DFT results

La2CuAuZn4Ge2 (Amm2) was studied in BEEF-vdW, where its theoretical band gap Eg equals 0.00 eV.
V5Pd (Cmmm) was studied in DFT (PBEsol), where its cell volume per atom equals 13.2 Å^3/atom.
Within PET-OMAD-S (machine-learned potential), V2NP (P63/mmc) is found to have a lowest optical phonon frequency at Γ (imaginary shown as negative) of 135.9 cm-1.
Ti2IrAl2 (P-1) was studied in SevenNet-l3i5 (machine-learned potential) (remark: doubtful: it relaxed to a cell whose proportions differ from the given one's by over 8%), where its largest normal-mode wavenumber at the simulation cell's Brillouin-zone center equals 414.2 cm-1.